Calculated properties

[r2SCAN+D3(BJ)] monoclinic PtSe2O8 (No. 12) (remark: doubtful: it relaxed to a cell whose proportions differ from the given one's by over 8%): effective mass of electrons = 1.77 mₑ
[HSE06] triclinic GaZn2SbSO5 (No. 1): calculated band gap = 1.85 eV
[PBEsol] Sc2TeSe3 (P-4m2), on the lattice of Y2TeSe3: calculated band gap = 0.00 eV
[TM] BaCuO2 (Cmmm): calculated band gap = 0.00 eV
[PBEsol] tetragonal K2CdO2 (No. 139) (remark: doubtful): hole effective mass (harmonic mean over directions) = 2.296 mₑ
[PBEsol] HfZr3C2As2 (P3m1): ρ(300 K) = 56.2 μΩ-cm
[BEEF-vdW] trigonal Mg3P2 (No. 164): softest optical mode frequency at q = 0 (negative if unstable) = 134.7 cm⁻¹
[PBEsol+DMFT] hexagonal VMo3N4 (No. 187), shear strain of +3.6% between the [0001] and [1-100] directions: maximum dynamically screened moment of a d shell in the paramagnetic state = 0.081 Bohr magnetons, largest instantaneous d-electron local moment = 1.672 Bohr magnetons, m*/m_band = 1.131
[r2SCAN+rVV10] monoclinic Al4Si4Te3S (No. 6): hole effective mass (harmonic mean over directions) = 0.451 mₑ, highest Γ-point phonon frequency of the simulation cell = 491.6 cm⁻¹, enthalpy of mixing ΔH_mix from the R-3m end members AlSiTe and AlSiS = 11.21 meV atom⁻¹
[r2SCAN+D3(BJ)-ATM] Fr2AgBiBr3Cl3 (Fmm2): formation enthalpy = -1.53 eV/atom
[r2SCAN+SOC] hexagonal NbTe (No. 194): formation enthalpy = -0.16 eV/atom
[MACE-MPA-0 (machine-learned potential)] rhombohedral Mg2Cd3S4Se (No. 160), under biaxial strain of -1.5% in the (10-10) plane: energy difference ΔE with respect to the unstrained lattice = 2.542 meV atom⁻¹, mean biaxial stress (tension positive) = -1.046 GPa
[HSE06] Y2Ir2Cu (Immm): electronic DOS in a window of about ±0.2 eV centered on the Fermi energy = 0.417 states/eV per atom
[r2SCAN] La2CdSi (Fm-3m): formation enthalpy = -0.47 eV/atom
[LDA] In2SiO5 (Cmcm): calculated smallest direct gap = 2.055 eV
[r2SCAN] orthorhombic BaCaMg (No. 74): V/N = 43.0 Å3/atom